Calculations on an O atom (bonded to 2 In and 1 Ga; to 3 In without the defect; 3.06 Å from the defect) at an O vacancy holding one H (charge -1; as H on metal; the missing O was bonded to 2 In, 1 Ga and 1 Zn; nearest metals Ga at 1.8 Å, Zn at 1.9 Å, In at 2.3 Å, In at 3.5 Å and In at 3.6 Å) in InGaZnO4 (amorphous, quench rate = 270 K/ps) with LAK on r²SCAN geometries (remark: such values missed their lab check; a learned potential made the glass; metals trap two of the electrons, and in HSE06 such forms are almost never as stable as charge +1; includes a lasting rearrangement of the glass) yield a C_Q(¹⁷O) of 3.42 MHz.